Compound; Method; Remark; Thermochemical threshold at 0 K [eV]
gas-phase dissociative electron attachment e⁻ + AlMe2I → AlMe2 + I⁻; ωB97M-V//ωB97X-D3(BJ); not checked against measurements; 0.85